Calculations on EtOH adsorbed on amorphous SiO2 with 4.1 F per nm² (coverage 0.69 per nm², intact) with r2SCAN+rVV10 (remark: one small patch, and a learned potential made the glass; the surface is metastable, as it has a lower form) yield a minimum non-bonding separation of adsorbate H from surface O of 2.32 angstrom.